formula	space group	case	theory	magnetic moment [μB per atom]
Fe13Ge3	Pm-3m	-0.75% biaxial strain in the (001) plane	HSE06	2.20
plutonium(III) oxysulfide	P-3m1, No. 164	-	optPBE-vdW	2.00